{"formula": "hexagonal rubidium hexafluorogermanate", "sg": "P63mc, no. 186", "xc": "DFT-r2SCAN", "net magnetization [μB/atom]": 0.0}
{"formula": "Tl2Cd3Te4", "sg": "C2/c, no. 15", "xc": "r2SCAN+rVV10", "ρ_calc [g/cm³]": 6.84, "cohesive energy [eV per atom]": 2.49}
{"formula": "hafnium diselenide (HfSe2)", "sg": "R-3m, no. 166", "case": "without spin polarization", "xc": "r2SCAN+rVV10", "E_form [eV per atom]": -1.5}
{"formula": "ZrSn2Se6", "sg": "P3m1, no. 156", "xc": "r2SCAN+rVV10", "net magnetization [μB/atom]": 0.0}
{"formula": "Fe3CoGe4", "sg": "R3, no. 146", "xc": "DFT-r2SCAN", "shear elastic modulus [GPa]": 77, "E [GPa]": 193}
{"formula": "Ni16O31F", "sg": "P3m1", "xc": "DFT-r2SCAN", "remark": "the magnetic order is undecided", "maximum atomic magnetic moment μ_max [Bohr magnetons]": 0.34, "magnetisation μ0M [T]": 0.02, "lowest energy among non-FM spin configurations, referenced to FM [meV per magnetic atom]": 0.0}
{"formula": "Na2In3Bi3", "sg": "P3m1, no. 156", "xc": "DFT-r2SCAN", "ρ_calc [g/cm³]": 6.44, "formation energy with respect to competing phases [meV atom⁻¹]": 17, "cohesive energy [eV per atom]": 2.26, "density of states at the Fermi level [per eV per atom]": 0.08}
{"formula": "Cs4(CN)Br3", "sg": "R3m", "xc": "DFT-HSE06", "calculated minimum direct energy gap [eV]": 5.70}
{"formula": "NbVO5", "sg": "P4/n", "xc": "DFT-r2SCAN", "calculated band gap Eg [eV]": 2.2}
{"formula": "Cu5FeSc6O13", "sg": "P3m1", "xc": "r2SCAN+U", "calculated minimum direct energy gap [eV]": 1.48}
{"formula": "niobium dioxyfluoride (NbO2F)", "sg": "Cmcm, no. 63", "xc": "DFT-r2SCAN", "optical dielectric constant calculated with r2SCAN": 3.71}
{"formula": "CaHg3As6O18Br2", "sg": "P1, no. 1", "xc": "r2SCAN+rVV10", "shear elastic modulus [GPa]": 30, "E [GPa]": 75}
{"formula": "Sr4RuO6", "sg": "R-3c, no. 167", "case": "(11-20) surface plane", "xc": "DFT-r2SCAN", "surface energy [J/m²]": 0.9}
{"formula": "CsFeMoO5", "sg": "Pna21, no. 33", "xc": "DFT-r2SCAN", "maximum atomic magnetic moment μ_max [Bohr magnetons]": 3.66, "magnetisation μ0M [T]": 0.00, "lowest energy among non-FM spin configurations, referenced to FM [meV per magnetic atom]": -308}
{"formula": "MgZrSe3", "sg": "R-3, no. 148", "xc": "r2SCAN+rVV10", "E_form [eV per atom]": -1.5}
{"formula": "YMgRh2IrZn", "sg": "Cm, no. 8", "xc": "DFT-r2SCAN", "net magnetization [μB/atom]": 0.0}
{"formula": "La2NiSnS6", "sg": "P21/c, no. 14", "xc": "r2SCAN+rVV10", "maximum atomic magnetic moment μ_max [Bohr magnetons]": 1.34, "magnetisation μ0M [T]": 0.00, "lowest energy among non-FM spin configurations, referenced to FM [meV per magnetic atom]": -129}
{"formula": "Ga2SiO5", "sg": "P21/c, no. 14", "xc": "DFT-r2SCAN", "E_form [eV per atom]": -2.4}
{"formula": "NaTaWN4", "sg": "Pna21, no. 33", "xc": "DFT-r2SCAN", "net magnetization [μB/atom]": 0.0}
{"formula": "Zn2OS", "sg": "P21, no. 4", "xc": "r2SCAN+rVV10", "E_form [eV per atom]": -1.3}
{"formula": "Mg3Mo", "sg": "Cmcm, no. 63", "xc": "DFT-r2SCAN", "ρ_calc [g/cm³]": 3.70, "formation energy with respect to competing phases [meV atom⁻¹]": 257, "cohesive energy [eV per atom]": 2.43, "density of states at the Fermi level [per eV per atom]": 0.32}
{"formula": "Pb5O4", "sg": "C2/m", "xc": "r2SCAN+rVV10", "maximum atomic magnetic moment μ_max [Bohr magnetons]": 0.43, "magnetisation μ0M [T]": 0.00, "magnitude of the spin polarization at the Fermi level [%]": 0.00, "lowest energy among non-FM spin configurations, referenced to FM [meV per magnetic atom]": -58}
{"formula": "YSi2N3", "sg": "Cmcm, no. 63", "xc": "DFT-r2SCAN", "net magnetization [μB/atom]": 0.0}
{"formula": "SmCr2Si2", "sg": "P4/nmm, no. 129", "xc": "DFT-r2SCAN", "V/N [Å3/atom]": 18}
{"formula": "BaNi2Al", "sg": "C2/m", "xc": "DFT-r2SCAN", "E_form [eV per atom]": -0.3}
{"formula": "Ca4Cu3TiO9", "sg": "Ima2, no. 46", "xc": "r2SCAN+U", "compression modulus [GPa]": 114}
{"formula": "La2NbO4", "sg": "I-4m2, no. 119", "xc": "DFT-r2SCAN", "V/N [Å3/atom]": 17}
{"formula": "InBH4", "sg": "Cmcm, no. 63", "xc": "DFT-r2SCAN", "theoretical weight loss on complete H2 release [%]": 3.11}
{"formula": "W2Re3C", "sg": "P-6m2, no. 187", "xc": "DFT-r2SCAN", "V/N [Å3/atom]": 14}
{"formula": "NaGaSn7", "sg": "P31, no. 144", "xc": "r2SCAN+rVV10", "ρ_calc [g/cm³]": 5.23, "formation energy with respect to competing phases [meV atom⁻¹]": 30, "cohesive energy [eV per atom]": 3.22}
{"formula": "Sc2Mn3Si", "sg": "C2", "case": "(310) surface", "xc": "DFT-r2SCAN", "surface energy [J/m²]": 1.6}
{"formula": "CsFeSiO4", "sg": "F-43m, no. 216", "xc": "DFT-r2SCAN", "ρ_calc [g/cm³]": 3.61, "formation energy with respect to competing phases [meV atom⁻¹]": 37, "cohesive energy [eV per atom]": 5.41}